First-principles data

Q: What does MS2 give for Cu<sub>2</sub>InBSe<sub>4</sub> [I-4, tetragonal] (remark: doubtful: it includes the strain energy of another functional's geometry)?
A: The CuInSe<sub>2</sub>–CuBSe<sub>2</sub> mixing energy (I-42d endmembers as reference) is 27.01 meV/atom.